DFT (PBEsol) run on tetragonal SnP (remark: not checked against measurements) finished: ballistic conductance per area (across the (001) plane) = 0.287 ×10¹⁵ S/m², ballistic conductance per area (across the (100) plane) = 0.793 ×10¹⁵ S/m², ballistic conductance per area (across the (110) plane) = 0.685 ×10¹⁵ S/m², ballistic conductance per area (across the (101) plane) = 0.682 ×10¹⁵ S/m², ballistic conductance per area (across the (111) plane) = 0.648 ×10¹⁵ S/m², ballistic conductance per area (mean over all planes) = 0.621 ×10¹⁵ S/m²
LAK run on LaPdHg [P-62m], r2SCAN structure finished: ballistic conductance per area (across the (0001) plane) = 0.530 ×10¹⁵ S/m², ballistic conductance per area (across the (10-10) plane) = 0.340 ×10¹⁵ S/m², ballistic conductance per area (across the (11-20) plane) = 0.342 ×10¹⁵ S/m², ballistic conductance per area (across the (10-11) plane) = 0.499 ×10¹⁵ S/m²
LAK run on CaAuIn [Pnma], r2SCAN structure, axes b < a < c finished: ballistic conductance per area (across the (111) plane) = 0.359 ×10¹⁵ S/m²
r2SCAN + SOC run on beta1-NiZn [P4/mmm] (remark: not checked against measurements) finished: ballistic conductance per area (across the (001) plane) = 1.05 ×10¹⁵ S/m², ballistic conductance per area (across the (100) plane) = 0.681 ×10¹⁵ S/m², ballistic conductance per area (across the (110) plane) = 0.591 ×10¹⁵ S/m², ballistic conductance per area (across the (101) plane) = 0.779 ×10¹⁵ S/m², ballistic conductance per area (across the (111) plane) = 0.730 ×10¹⁵ S/m², ballistic conductance per area (mean over all planes) = 0.763 ×10¹⁵ S/m²